| Formula | System | Functional | Remark | Result |
|---|---|---|---|---|
| a-Al2O3 between two W(110) contacts (6.2 extra O/nm²) | O atom (bonded to 1 Si at 1.61 Å and 2 Al at 1.83 to 1.97 Å; bonded to the added Si; 3.8 Å into the amorphous Al2O3 from the electrode's outer plane) at Si on Al's site (3.1 Å into the amorphous Al2O3 from the electrode's outer plane) in a stack | r2SCAN ΔSCF | atoms' shifts narrowly missed their lab check; one small model of the interface; the stack has a lower, rebuilt form; includes a wider rearrangement of the stack | O 1s BE shift vs. the same atom without the defect 0.96 eV |
| Si4O5N2 on (001) silicon | O atom (bonded to 2 Si at 1.62 to 1.64 Å with an angle of 136°; 2.7 Å from the defect's centre; 0.1 Å into the Si from the interface) at interstitial O (charge 0; 0.5 Å into the Si from the interface) in a stack | PBEsol ΔSCF on HSE06 geometries | atoms' shifts narrowly missed their lab check; one small model of the interface; includes this model's interface dipole | O 1s chemical shift from the average binding energy in the bulk-like region of the amorphous Si4O5N2 in the absence of the defect -0.83 eV; initial-state O 1s CLS vs. the mean line of the defect-free a-Si4O5N2 interior -0.11 eV; O 1s binding energy shift arising from final-state effects, relative to the average line inside the amorphous Si4O5N2 in the absence of the defect -0.72 eV |
| amorphous Ga-Zn-O with Ga:Zn = 1:5 | O atom (neighbours Ga at 1.84 Å (which has 4 O), Ga at 1.88 Å (4 O), Ga at 1.97 Å (3 O); 3.52 Å from the defect) at an O vacancy (charge 0; the missing O was bonded to 1 Ga and 3 Zn; nearest metals Ga at 1.6 Å, Zn at 1.7 Å, Zn at 2.6 Å, Zn at 2.8 Å and Ga at 3.2 Å) | HSE06 ΔSCF on r2SCAN geometries | not checked against measurements; a learned potential made the glass | O 1s binding energy relative to the average for oxygen in the defect-free film 0.23 eV |
| amorphous mixed oxide of indium, gallium and zinc in the atomic proportions 5:1:6 | O atom (neighbours Zn at 2.03 Å (which has 4 O), In at 2.10 Å (5 O), In at 2.11 Å (6 O), In at 2.17 Å (6 O); 3.94 Å from the defect) at an O vacancy with one H 2.7 Å away (charge -1; as H on metal; the missing O was bonded to 1 In and 3 Zn; the metals nearest to the vacant site are Zn at 1.6 Å, Zn at 1.8 Å, In at 2.0 Å, Zn at 2.2 Å and Zn at 3.1 Å) | HSE06 ΔSCF on r2SCAN geometries | not checked against measurements; a learned potential made the glass; it may ionize in a larger cell; metals trap two of the electrons, and in HSE06 such forms are almost never as stable as charge +1; without the cell's charged background, about 0.2 eV higher per unit of positive charge | O 1s binding energy relative to the average for oxygen in the defect-free film -0.11 eV |
| F-terminated amorphous SiO2 (4.1 F nm⁻²) | O atom (bonded to C and Hf, and to Si of the surface) of intact adsorbed Hf(OMe)4, surface concentration Γ = 0.69 nm⁻² | PBEsol ΔSCF on r2SCAN+rVV10 geometries | not checked against measurements; one small patch, and a learned potential made the glass; the surface is metastable, as it has a lower form; at best metastable, as a reacted form is lower | ΔBE(O 1s) vs. O bonded to C and Hf in Hf(OMe)4(g) 2.06 eV |
| amorphous In-Ga-O with In:Ga = 2:1 | O atom (neighbours Ga at 1.90 Å (which has 4 O), In at 2.10 Å (5 O), In at 2.21 Å (5 O)), pristine, quenched model 3 | HSE06 ΔSCF on r2SCAN geometries | not checked against measurements; a learned potential made the glass | O 1s binding energy relative to the average for oxygen in the defect-free film -0.14 eV |
| amorphous Ga-Zn-O with Ga:Zn = 1:2 | O atom (neighbours Ga at 1.80 Å (which has 4 O), Zn at 1.88 Å (4 O), Zn at 2.03 Å (5 O); 2.35 Å from the defect) at interstitial H (charge -1; as H on metal; nearest metals Ga at 1.6 Å, Zn at 1.7 Å, Zn at 2.8 Å, Ga at 3.1 Å and Zn at 3.4 Å) | LAK ΔSCF on r2SCAN geometries | not checked against measurements; a learned potential made the glass; usually not the lowest form at this charge; includes a lasting rearrangement of the glass; without the cell's charged background, about 0.2 eV higher per unit of positive charge | O 1s binding energy relative to the average for oxygen in the defect-free film -0.61 eV |
| SiO2 on Si(111) | O atom (bonded to 2 Si at 1.62 to 1.65 Å with an angle of 137°; 3.8 Å from the defect's centre; 0.5 Å into the amorphous SiO2 from the interface) at a Si dangling bond (backed by three Si, a centre of the Pb family) (charge +1; 1.5 Å into the Si from the interface) in a stack | HSE06 ΔSCF | atoms' shifts narrowly missed their lab check; one small model of the interface | O 1s chemical shift from the average binding energy in the bulk-like region of the amorphous SiO2 in the absence of the defect -0.71 eV |